Compound, Space group, Case, Theory, Remark, Result, experimental value
(10-10) V₂W surface, No. 164, 3.7-Å-thick slab, DFT-LDA, doubtful: it includes the strain energy of another functional's geometry, surface energy σ 3.15 J m-2, -
BiGaSe₃, No. 2, "neutral F interstitial defect (Fᵢ), 30-atom supercell, referenced to the pure elements", DFT (PBEsol), -, defect formation enthalpy ΔHf -2.25 eV, -
YIrZn, No. 63, "substitutional Pt on the Ir site (Pt_Ir), 1/12 substitution", DFT (PBEsol), -, substitution energy -0.91 eV, -
KGeF₃, -, "slab model of the (100) surface, thickness: approx. 14 Å, indexing: ordered cell, substitution: Na for outermost K", HISS, -, calculated minimum direct band gap 4.833 eV, -
1T-tantalum disulfide, -, "2D sheet, 1-layer", PET-OMAD-S (machine-learned potential), doubtful: it includes the strain energy of another functional's geometry, E_f -1.09 eV/atom, -
ordered Mg₀.₂₅Hg₀.₂₅Zn₀.₂₅Cd₀.₂₅S, No. 8, -, DFT-LDA, doubtful: it includes the strain energy of another functional's geometry, mixing enthalpy with respect to Cm Hg₂ZnCdS₄ and Cm Mg₂ZnCdS₄ -3.658 meV atom⁻¹, -
Pd₂Te₃, No. 166, "neutral Te on the Pd site (Te_Pd), calculated in a cell of 35 atoms", r2SCAN meta-GGA, -, N(E) within ~0.4 eV of EF 0.512 states/eV per atom, -
BaWN₃, No. 12, "substitutional O on the N site (O_N) (next to 1 N), 1/18 substitution", OFR2, doubtful: it includes the strain energy of another functional's geometry, substitution energy -0.87 eV, -
(11-20) La₂GaTe surface, No. 166, 10.8-Å-thick slab, r2SCAN meta-GGA, -, mean NN distance 3.041 Å; extent of the slab's atomic coordinates along the surface normal 9.052 Å; shortest nearest-neighbor distance 2.928 Å, -
ScCuOS, R-3m, "(11-20) surface, 3.6 Å film", HSE06 hybrid DFT, -, E_vac − E_CBM 3.18 eV, -
SrCa3Ge2, Pmc21, -, LAK, doubtful: it includes the strain energy of another functional's geometry, E_f -0.58 eV/atom, -
(010) MgNiSi surface, No. 62, 11.9-Å-thick slab, r2SCAN meta-GGA, -, mean NN distance 2.401 Å; extent of the slab's atomic coordinates along the surface normal 10.15 Å; shortest nearest-neighbor distance 2.206 Å, -
Ni₁₂Sn₃Bi, No. 123, -, PET-OMat-S (machine-learned potential), -, E_f -0.10 eV/atom, -
ordered Si₁.₂₅Ge₁.₇₅N₄, No. 1, "neutral N vacancy (V_N) (site 10 of 16), calculated in a cell of 28 atoms", r2SCAN meta-GGA, -, average outward displacement of the defect's nearest neighbors -0.063 Å; maximum atomic displacement in the host lattice 0.273 Å, -
Sc₆NiGa₂, No. 189, "neutral Ga on the Sc site (Ga_Sc) (13-fold site), 27-atom supercell, referenced to the pure elements", r2SCAN meta-GGA, -, defect formation enthalpy ΔHf 0.47 eV, -
Ta₈Zn, -, "slab model of the (110) surface, around 14 angstroms thick, outermost tantalum swapped out for titanium", r2SCAN meta-GGA, doubtful, E_vac − EF 3.85 eV, -
W3MoS4Te4, Cm, "sheet, 2 layers", HSE06 hybrid DFT, -, calculated minimum direct band gap 1.715 eV, -
Sc₃ZnO, No. 221, "neutral O vacancy (V_O), 40-atom supercell, referenced to the pure elements", r2SCAN meta-GGA, -, defect formation enthalpy ΔHf 7.48 eV, -
Zr₂Nb₂BiSb, No. 63, -, DFT (PBEsol), -, N(E) within ~0.4 eV of EF 0.558 states/eV per atom; modulus of rigidity (Hill average) 33.79 GPa; modulus of elasticity (Hill average) 93.22 GPa; frequency of the highest optical mode at Γ in the computed cell 246.8 cm-1; mixing enthalpy with respect to I4/mmm ZrNbSb and I4/mmm ZrNbBi 6.157 meV atom⁻¹; νH 0.380, -
Ba₂Ca₂As₂O, No. 139, "substitutional Ge on the As site (Ge_As), 1/10 substitution", HSE06 hybrid DFT, -, calculated energy of the lowest unoccupied state relative to the highest occupied state 0.514 eV; net μ_spin per cell 1 Bohr magnetons; highest spin moment of any atom 0.437 Bohr magnetons, -
Th3P4-type hafnium(IV) nitride, -, "substitutional Au on the Hf site (Au_Hf), 1/12 substitution", HSE06 hybrid DFT, -, calculated largest energy gap near the Fermi level 0.438 eV; calculated energy of the lowest unoccupied state relative to the highest occupied state 0.000 eV, "undoped Hf3N4 (cubic (c-Hf3N4), I-43d): band gap = 1.8 eV"
(11-20) AuCuSnBi surface, No. 156, 4.4-Å-thick slab, PET-MAD-S 1.6 (machine-learned potential), -, surface energy σ 0.57 J m-2, -
Pb7S2Se2Te3, P-1, "(110) surface, 8.5 Å film", AM05, -, ionization energy 4.66 eV, -
ordered In₀.₈₇₅Ga₀.₁₂₅As₀.₁₂₅Sb₀.₈₇₅, No. 8, "substitutional P on the Sb site (P_Sb) (site 1 of 7), 1/21 substitution", r2SCAN meta-GGA, -, substitution energy -0.12 eV, -
TaPt₄Zn₃, No. 123, "neutral Pt on the Zn site (Pt_Zn) (site 2 of 2), calculated in a cell of 32 atoms", r²SCAN+SOC, -, N(E) within ~0.4 eV of EF 0.366 states/eV per atom, -
ZrSnTe₂S₂, -, 2D sheet, DFT (PBEsol), doubtful: the cell and its end members may not have kept one structure, enthalpy of mixing from the two-dimensional end members ZrSnTe₄ and ZrSnS₄ of the same structure type 41.52 meV atom⁻¹, -
iron(III) fluoride, No. 141, "substitutional Zn on the Fe site (Zn_Fe), 1/8 substitution", GAM, doubtful: it includes the strain energy of another functional's geometry, substitution energy 1.97 eV, -
K₂HN₃C₃O₃, No. 63, "substitutional As on the C site (As_C) (site 2 of 2), 1/6 substitution", DFT-LDA, -, net μ_spin per cell 1 Bohr magnetons; highest spin moment of any atom 0.266 Bohr magnetons, -
BaRu₂As₂, -, "slab model of the (101) surface, thickness: approx. 8 Å, indexing: ordered cell, substitution: P for outermost As", r2SCAN meta-GGA, -, N(E) within ~0.2 eV of EF 0.732 states/eV per atom, -
(010) GaAl₂As₃ surface, No. 31, 12.1-Å-thick slab, HISS, -, calculated band-gap energy 1.85 eV, -
sodium peroxide, No. 187, -, DFT (PBEsol), -, unit cell dimension a 3.685 Å; cell length c 4.350 Å; ρ_calc 2.531 g/cm3; mean NN distance 1.976 Å; average distance from Na to its 6 nearest neighbors 2.406 Å, "NaO (hexagonal, P-62m): density = 2.6 g/cm³"
cadmium bromide, No. 166, "2D sheet, 2L", rVV10, -, ionization energy 7.30 eV, -